Calculated properties

Task: estimate the r²SCAN result for α-NaFeO2-type HfSrN₂.
Answer: first-stage gravimetric Mg uptake capacity 8.3 %

Q: What does r²SCAN give for Hf3InO [Pm-3m]?
A: The first-stage gravimetric Mg uptake capacity is 3.6 %.

Task: estimate the r²SCAN result for Ni₃ThY₃CsC₉ [Pmn2₁, no. 31].
Answer: first-stage gravimetric Mg uptake capacity 58.4 %

Task: estimate the r2SCAN+rVV10 result for the yttrium cobalt telluride Y₃Co₂Te₂ [P3̄m1, no. 164].
Answer: first-stage gravimetric Mg uptake capacity 6.0 %

Task: estimate the r²SCAN result for the hafnium zinc nitride Hf₃ZnN [Pm3̄m, no. 221].
Answer: first-stage gravimetric Mg uptake capacity 59.3 %

Q: What does r²SCAN give for the gadolinium zirconium oxide Gd₃ZrO [Pm3̄m, no. 221]?
A: The first-stage gravimetric Mg uptake capacity is 9.8 %.